{"formula": "elemental silicon-I", "case": "substitutional Ni dopant (Ni_Si), charge -2, spin 1, about C3v symmetry, nucleus: Si with 1 Ni at 2.26 Å and 3 Si at 2.33 to 2.34 Å, 2.26 Å from the atom with the most spin", "xc": "DD-PBE0 on HSE06 geometries", "net spin on the atom (in its Voronoi cell) [electrons]": 0.024}
{"formula": "4H-carborundum", "sg": "P63mc, no. 186", "case": "defect pair of Ti replacing Si and a vacant Si site (Ti_Si–Va_Si), 4H polytype, charge -2, spin 1, on the hexagonal site of Si and the quasi-cubic site of Si, about Cs symmetry, nucleus: Si with 4 C at 1.83 to 1.91 Å, 1.83 Å from the atom with the most spin, mean of 2 alike, the 3rd highest in isotropic coupling's size of 3 such", "xc": "PBEsol on HSE06 geometries", "net spin on the atom (in its Voronoi cell) [electrons]": 0.015}